r2SCAN+D3(BJ) gives TaZrHf2Se2Te6 [P1, no. 1] a density of 7.531 g/cm³, a mean distance to the nearest neighbour of 2.736 Å, a lattice constant a of 7.670 Å, a lattice constant b of 7.672 Å, a lattice constant c of 7.719 Å and a mean distance from Zr to its 6 nearest neighbours of 2.826 Å.
r²SCAN gives Ti2W3NbC3 [P3m1, no. 156] a density of 11.20 g/cm³, a mean distance to the nearest neighbour of 2.129 Å, a lattice constant a of 3.043 Å, a lattice constant c of 14.35 Å and a mean distance from the Ti site to its 3 nearest neighbours of 2.123 Å.
r²SCAN predicts that MgCd5Se6 [C222] has a density of 5.166 g/cm³, a mean distance to the nearest neighbour of 2.622 Å, a lattice constant a of 6.103 Å, a lattice constant b of 18.30 Å, a lattice constant c of 6.102 Å and a mean distance from the Se site to its 4 nearest neighbours of 2.642 Å.
GGA-PBEsol predicts that Nb4MoN5 [Amm2] has a density of 8.510 g/cm³, a mean distance to the nearest neighbour of 2.199 Å, a lattice constant a of 2.843 Å, a lattice constant b of 14.60 Å, a lattice constant c of 5.056 Å and a mean distance from the Mo site to its 6 nearest neighbours of 2.190 Å.
HSE06 gives Mg2ZnCdHf2O8 [Imm2] a density of 6.869 g/cm³, a mean distance to the nearest neighbour of 2.059 Å, a lattice constant a of 6.128 Å, a lattice constant b of 6.353 Å, a lattice constant c of 8.836 Å and a mean distance from the Hf site to its 6 nearest neighbours of 2.088 Å.
r²SCAN gives GaB3As2PSb [Cm, no. 8] a density of 5.132 g/cm³, a mean distance to the nearest neighbour of 2.131 Å, a lattice constant a of 7.203 Å, a lattice constant b of 7.178 Å, a lattice constant c of 5.066 Å and a β of the conventional cell of 90.46 °.
rVV10 gives ordered MoSSe0.5Te0.5 [P3m1, no. 156] a density of 6.089 g/cm³, a mean distance to the nearest neighbour of 2.528 Å, a lattice constant a of 3.351 Å, a lattice constant c of 12.98 Å and a mean distance from the Mo site to its 6 nearest neighbours of 2.573 Å.
HSE06+D3 predicts that Au2Al2SeS3 [Pm] has a density of 5.486 g/cm³, a mean distance to the nearest neighbour of 2.305 Å, a lattice constant a of 4.796 Å, a lattice constant b of 6.067 Å, a lattice constant c of 6.484 Å and a β of the conventional cell of 91.56 °.
r²SCAN predicts that Cu2CaAs2 [P-3m1, no. 164] has a density of 5.504 g/cm³, a mean distance to the nearest neighbour of 2.527 Å, a lattice constant a of 4.056 Å, a lattice constant c of 6.714 Å and a mean distance from the Cu site to its 4 nearest neighbours of 2.412 Å.
r²SCAN gives Y3SbS2 [Immm] a density of 5.203 g/cm³, a mean distance to the nearest neighbour of 2.812 Å, a lattice constant a of 4.069 Å, a lattice constant b of 5.824 Å, a lattice constant c of 12.19 Å and a mean distance from the S site to its 6 nearest neighbours of 2.850 Å.
r²SCAN predicts that YKS2 [R3m, no. 160] has a density of 3.055 g/cm³, a mean distance to the nearest neighbour of 2.867 Å, a lattice constant a of 4.018 Å, a lattice constant c of 22.41 Å and a mean distance from the S site to its 3 nearest neighbours of 2.764 Å.
r²SCAN gives SnHf3Ba4O12 [P4/mmm, no. 123] a density of 8.012 g/cm³, a mean distance to the nearest neighbour of 2.249 Å, a lattice constant a of 4.171 Å, a lattice constant c of 16.62 Å and a mean distance from the Sn site to its 4 nearest neighbours of 2.067 Å.
r²SCAN predicts that CdPb3STe3 [Amm2, no. 38] has a density of 7.184 g/cm³, a mean distance to the nearest neighbour of 2.853 Å, a lattice constant a of 4.534 Å, a lattice constant b of 12.10 Å, a lattice constant c of 9.678 Å and a mean distance from the Cd site to its 4 nearest neighbours of 2.874 Å.
HSE06 predicts that Cd2SbI [I-42d, no. 122] has a density of 5.107 g/cm³, a mean distance to the nearest neighbour of 2.841 Å, a lattice constant a of 6.688 Å, a lattice constant c of 13.77 Å and a mean distance from Sb to its 4 nearest neighbours of 2.744 Å.
r²SCAN gives Ga3AgAs2Se2 [P-4m2, no. 115] a density of 5.435 g/cm³, a mean distance to the nearest neighbour of 2.471 Å, a lattice constant a of 3.995 Å, a lattice constant c of 11.96 Å and a mean distance from the Ga site to its 4 nearest neighbours of 2.448 Å.
HSE06 predicts that Pb6S2Te3Se [Amm2] has a density of 7.776 g/cm³, a mean distance to the nearest neighbour of 2.988 Å, a lattice constant a of 6.309 Å, a lattice constant b of 6.308 Å, a lattice constant c of 18.99 Å and a mean distance from Se to its 6 nearest neighbours of 3.180 Å.